Computed values

r2SCAN meta-GGA predicts that cubic HfCrRuGa (No. 216) has a calculated E_g of 0.00 eV.

r2SCAN+rVV10 gives orthorhombic Cs3SbS4 (No. 62) a calculated E_g of 2.69 eV.

r2SCAN+U+rVV10 gives KAg2VCl6 (R3) a calculated E_g of 1.01 eV.

In the lab, TeO2 (amorphous) shows an optical gap of 3.37 eV. HSE06 hybrid DFT gives triclinic TeO2 (No. 2) a calculated E_g of 3.81 eV.